Computed values

According to HSE03, Ag2H2F5 [Immm] has a calculated bandgap energy of 0.0 eV. According to r2SCAN+rVV10, a Co_{Fe} center (next to 8 Fe) in triiron aluminide [Fm-3m] (1 in every 24 substituted) (remark: doubtful: it includes the strain energy of another functional's geometry) has a substitution energy E_sub of -0.2 eV.